Hf2IrCo2, (100) film, about 10 Å thick (on the ordered crystal's own axes), with Fe for the outermost Co; r²SCAN; WF 3.50 eV
Co2IrW, (010) slab, about 9 Å thick ({10-10} on the underlying hexagonal axes), with Ni for the outermost Ir; GGA-PBEsol; WF 4.94 eV
beta-GaSe (P63/mmc), C substituting for Se, 1 in 16; HSE06+D3(BJ) (remark: doubtful: it includes the strain energy of another functional's geometry); substitution energy E_sub 4.64 eV
LuScMn2Ru2Si4 (C222); optB88-vdW; net magnetization 0.54 μ_B/atom
Ni2Pt5Co2Fe (P4/mmm, no. 123); r²SCAN; formation energy -0.18 eV per atom
CaZnOS (calcium zinc oxysulfide) (P6_3mc, no. 186), (11-20) surface plane, 9.3 Å film; HSE; mean nearest-neighbour distance 2.061 Å; slab thickness d between the centres of the outermost atoms 7.807 Å; shortest interatomic distance 1.827 Å
PtCaGe (P2_1/c, no. 14), (001) surface plane, 10.5 Å film; HSE (remark: doubtful: it includes the strain energy of another functional's geometry); surface formation energy 1.35 J/m²
Ti4O5 (I4/m); PBEsol+DMFT; largest local d moment surviving at long times in the paramagnet 0.180 Bohr magnetons; maximum short-time (τ = 0) d-shell moment 1.435 Bohr magnetons; QP mass enhancement 1.372
6R-TaS2 (R3m), Ti substituting for Ta (site 1 of 2), 1 in 8; r²SCAN (remark: doubtful: it includes the strain energy of another functional's geometry); substitution energy E_sub -1.13 eV
RhCo2 (P4/nmm), (100) surface, 10.3 Å film; GGA-PBEsol; WF 4.57 eV
SnZnCu2Se2Te2 (Fmm2, no. 42), neutral V_Se defect, 32-atom cell; BEEF-vdW; average DOS within approximately ±0.4 eV of the Fermi level 0.168 states/eV per atom
WNiP2 (P6_3/mmc, no. 194), (10-10) surface plane, 14.4 Å film; r²SCAN; mean nearest-neighbour distance 2.313 Å; slab thickness d between the centres of the outermost atoms 13.61 Å; shortest interatomic distance 2.205 Å
In3Mg4 (P6_3/m, no. 176), (0001) surface plane, 10.6 Å film; HISS (remark: doubtful); average DOS within approximately ±0.2 eV of the Fermi level 0.251 states/eV per atom
Ca3FeN3 (P63/m), neutral N vacancy, 28-atom cell, from the pure elements; r2SCAN+rVV10; energy of formation 2.69 eV
Cs2Sb2Al2O7 (P-3m1, no. 164), Ba_Cs defect, 1 in 6; PBEsol+D3 (remark: doubtful: it includes the strain energy of another functional's geometry); substitution energy E_sub -0.77 eV
Cs3H2F (I4/mmm, no. 139), S_F defect, 1 in 5; GGA-PBEsol (remark: doubtful); M_tot per cell 0.494 Bohr magnetons; largest local spin magnetic moment μ_spin 0.255 Bohr magnetons
ordered In0.625Ga0.375N (Pm, no. 6), neutral Ga_In defect (site 3 of 5), 32-atom cell; DD-r2SCANH; computed largest gap near EF 1.481 eV; computed occupied-unoccupied gap 1.481 eV
PdRu3Zr2Si3 (Amm2, no. 38), (010) surface plane, 21.7 Å film; HSE (remark: doubtful: it includes the strain energy of another functional's geometry); surface formation energy 2.49 J/m²
VHf4N4 (I4/m, no. 87), (110) surface plane, 14.6 Å film; HSE; average DOS within approximately ±0.2 eV of the Fermi level 0.261 states/eV per atom
AlInSrGe2 (P3m1, no. 156); GGA-PBEsol; average DOS within approximately ±0.4 eV of the Fermi level 0.145 states/eV per atom
CrMnYSi2 (I-4m2, no. 119), La_Y defect, 1 in 5; r²SCAN (remark: doubtful: it includes the strain energy of another functional's geometry); substitution energy E_sub 0.11 eV
AlInSr3Si2 (Imm2, no. 44), (010) surface plane, 11.9 Å film; r2SCAN+SOC; WF 3.36 eV
Sc2GaTe (Cmcm), (110) surface, 8.0 Å film; r²SCAN; surface formation energy 1.31 J/m²
Ni6In2N (Fm-3m), (111) surface, 17.3 Å film; N12; average DOS within approximately ±0.2 eV of the Fermi level 0.707 states/eV per atom
AlCuNiCo (F-43m, no. 216), (110) surface plane, 7.9 Å film; SCAN+rVV10; average DOS within approximately ±0.2 eV of the Fermi level 0.465 states/eV per atom; spin polarization near EF -8.98 %; largest local spin magnetic moment μ_spin 1.631 Bohr magnetons
Ga4Au2YCa (Amm2, no. 38), Zr_Ca defect, 1 in 4; OFR2 (remark: doubtful: it includes the strain energy of another functional's geometry); substitution energy E_sub 0.69 eV
LaCa4Sr2 (P3m1, no. 156), neutral V_Ca defect (next to 6 Ca and 6 Sr), 28-atom cell, from the pure elements; r²SCAN; energy of formation 1.23 eV
Pb4Sn3S4Se3 (Cm), neutral S vacancy (site 4 of 4), 42-atom cell, from the pure elements; r2SCAN+SOC (remark: doubtful: it includes the strain energy of another functional's geometry); energy of formation 2.23 eV
Zr4TaN4 (I4/m); optPBE-vdW; average DOS within approximately ±0.2 eV of the Fermi level 0.319 states/eV per atom
SnNi7 (P-6m2, no. 187), neutral V_Ni defect (site 1 of 3), 24-atom cell; GGA-PBEsol; average DOS within approximately ±0.4 eV of the Fermi level 1.391 states/eV per atom; spin polarization near EF -38.87 %; M_tot per cell 7.228 Bohr magnetons; largest local spin magnetic moment μ_spin 0.622 Bohr magnetons
ordered PbS0.2Se0.4Te0.4 (I4mm, no. 107), (100) surface plane, 9.3 Å film; HISS; electron affinity (EA) 3.63 eV
In5Zr4Sc (P4/mmm, no. 123); GGA-PBEsol (remark: without LO-TO splitting); highest phonon wavenumber at q = 0 (without LO–TO splitting) 203 cm⁻¹